We ran DFT-r2SCAN on MnFe3Co [I4mm] and found that its density of states within about 0.4 eV of the Fermi level is 0.581 states/eV per atom, its spin polarisation near the Fermi level is 29.15 % and its largest spin moment on one atom is 2.809 μB.
When a neutral Ta-site vacancy (site 1 of 5) in HfTa7C8 [P2/m] (supercell size: 32 atoms, reference: pure elements) is calculated with PET-OMat-S (machine-learned potential), the formation energy is 3.9 eV.